| compound | space group | case | functional | remark | result |
|---|---|---|---|---|---|
| orthorhombic Cu-Zn-Ga compound CuZnGa2 | Cmcm, #63 | -2% (010) biaxial strain | PBEsol | - | density of states within about 0.2 eV of the Fermi level 0.264 states/eV per atom; energy relative to the unstrained cell 5.883 meV/atom; mean in-plane stress, positive in tension -2.679 GPa |
| TlI-type SnS | - | -2% (010) biaxial strain | r2SCAN | - | longest distance from Sn to its first shell of neighbours 2.859 Å; strain normal to the (010) plane 1.142 % |
| cubic sodium gadolinium ruthenium hydride NaGdRuH6 | F-43m, #216 | - | PBEsol | - | formation energy -0.5 eV/atom |
| Pd3In2Sn3 | R-3m | - | PBEsol | - | density of states within about 0.2 eV of the Fermi level 0.363 states/eV per atom |
| rhombohedral Y-Li-In-Ga compound Y4Li2InGa | R-3m, #166 | - | LDA | doubtful: it includes the strain energy of another functional's geometry | formation energy -0.3 eV/atom |
| CaIrIn | Pnma | - | HSE06 | - | lowest optical phonon at the zone centre (negative if imaginary) 54.25 cm⁻¹ |
| monoclinic Fe-Pt-Pd compound Fe6PtPd | C2/m, #12 | P4/mmm ordered phase | optPBE-vdW | - | density of states within about 0.4 eV of the Fermi level 1.225 states/eV per atom; spin polarisation near the Fermi level -35.66 %; largest spin moment on one atom 2.598 μB |
| orthorhombic Cr-Ni compound Cr3Ni5 | Cmmm, #65 | - | MEAM (force field) | without LO-TO splitting | highest zone-center phonon 260 cm-1 |
| Mn5Co | P-62m | +4.5% shear strain between [0001] and [11-20] | r2SCAN | - | mean distance to the nearest neighbour 2.372 Å; shortest distance from Co to its first shell of neighbours 2.376 Å; longest distance from Co to its first shell of neighbours 2.466 Å |
| AsS2 | P-3m1 | - | HSE12s | doubtful | mean Fermi velocity 5.948 10⁵ m/s |
| hexagonal Zr2Se3Te | P-6m2, #187 | - | r2SCAN+D3(BJ) | - | formation energy -1.3 eV/atom |
| C6H5FN2 | P-1 | - | rVV10 | - | bulk modulus 14 GPa |
| orthorhombic francium thallium manganese fluoride FrTlMnF5 | Pmmm, #47 | - | AK13 | - | hole mass (harmonic mean over directions) 3.021 m_e; largest spin moment on one atom 3.794 μB |
| cubic Rh-Co compound RhCo2 | Fd-3m, #227 | - | PBEsol | without LO-TO splitting | highest zone-center phonon 415 cm-1 |
| tetragonal Ba-Cu-Ag-In compound BaCuAg2In | I4mm, #107 | uniaxial strain ∥ [001]: +1.5% | r2SCAN | - | density of states within about 0.2 eV of the Fermi level 0.480 states/eV per atom; energy relative to the unstrained cell 0.688 meV/atom; uniaxial stress, positive in tension 0.519 GPa |
| rhombohedral MnCr2SiSe6 | R3, #146 | - | MACE-MPA-0 (machine-learned potential) | - | lowest optical phonon at the zone centre (negative if imaginary) 85.57 cm⁻¹ |
| orthorhombic Cu3NiSe2S2 | Cmm2, #35 | - | PET-OMat-S (machine-learned potential) | - | volume 20 Å³/atom |
| orthorhombic V-Pd-Au compound V2Pd3Au3 | Fmmm, #69 | - | OFR2 | - | density of states within about 0.2 eV of the Fermi level 0.937 states/eV per atom; spin polarisation near the Fermi level 91.49 %; largest spin moment on one atom 2.230 μB |
| orthorhombic Lu4AsTe3 | Cmmm, #65 | at a pressure of 1 GPa | MS-B86bl | - | density of states within about 0.2 eV of the Fermi level 0.379 states/eV per atom |
| Ag4TeSeS6 | P1 | - | HSE12 | - | calculated band gap 2.6 eV |
| monoclinic C2H6Cd | P2_1/c, #14 | at a pressure of 0.5 GPa | r2SCAN+D3(BJ)-ATM | - | calculated band gap 4.2 eV |
| triclinic strontium lanthanum aluminum germanide SrLa2Al2Ge4 | P-1, #2 | P-1 ordered phase | optPBE-vdW | doubtful: it includes the strain energy of another functional's geometry | formation energy -0.6 eV/atom |
| tetragonal Ti-Fe-Pd compound Ti3Fe2Pd | P4/mmm, #123 | - | PBEsol | - | density of states within about 0.2 eV of the Fermi level 0.680 states/eV per atom; shear modulus (Hill average) 75.23 GPa; Young's modulus (Hill average) 199.8 GPa; elastic constant C11 360.7 GPa; elastic constant C12 79.99 GPa; elastic constant C13 139.8 GPa |
| FeO4 | C2/c | at 1.5 GPa | r2SCAN+D3(BJ) | - | onset of strong absorption (10 per μm) 1.204 eV; reflectance at 589 nm 39.61 %; refractive index at 589 nm 2.420; extinction coefficient at 589 nm 2.082; refractive index at 193 nm 1.226; extinction coefficient at 193 nm 2.353 |